DFT results

cubic cadmium(II) telluride (CdTe) (space group F-43m), equitriaxial tensile stress state / HSE06 on r2SCAN geometries (remark: not checked against measurements; in r2SCAN an instability sets in before the peak) / estimated theoretical hydrostatic tensile strength σ_th (stress at the r2SCAN peak strain) 6.24 GPa
GaSb (space group F-43m), in hydrostatic tension / DFT (PBEsol) (remark: not checked against measurements) / theoretical strength in hydrostatic tension at the first true-stress peak 7.81 GPa / average engineering linear strain at the stress maximum 14 %
PtAl2 (space group Fm-3m), fluorite-type structure, in hydrostatic tension / r2SCAN meta-GGA (remark: not checked against measurements; in r2SCAN an instability sets in before the peak) / theoretical strength in hydrostatic tension at the first true-stress peak 22.3 GPa / average engineering linear strain at the stress maximum 14 % / ideal strength normalized by the triaxial modulus 3B 0.052